aluminum nitride, vacancy–vacancy complex (V_Al–V_N), charge +3, spin 3/2, about Cs symmetry, nucleus: N with 3 Al at 1.88 to 1.90 Å, with the most spin, mean of 3 alike | r²SCAN on HSE06 geometries (remark: a state with opposed spins is lower; the ground state is unsure) | e²Qq/h (¹⁴N) 5.66 MHz | integrated spin magnetization in the atom's Voronoi volume 0.834 electrons
β-silicon nitride (space group P6₃/m), oxygen–phosphorus complex (O_N–P_Si), charge -1, spin 1/2, on the N site with 3 Si at a mean 1.73 Å, about C1 symmetry, nucleus: N with 2 Si at 1.73 to 1.74 Å and 1 P at 1.76 Å, 1.76 Å from the atom with the most spin | r²SCAN on HSE06 geometries (remark: this charge is never the stable one) | e²Qq/h (¹⁴N) -2.82 MHz | integrated spin magnetization in the atom's Voronoi volume 0.055 electrons
gallium nitride, aluminum–nitrogen complex (Al_Ga–Nᵢ), charge +1, spin 1, about Cs symmetry, nucleus: N with 1 N at 1.26 Å, 1 Al at 1.90 Å and 1 Ga at 1.98 Å, part of the defect, 1.26 Å from the atom with the most spin | r²SCAN on HSE06 geometries | e²Qq/h (¹⁴N) -0.96 MHz | integrated spin magnetization in the atom's Voronoi volume 0.791 electrons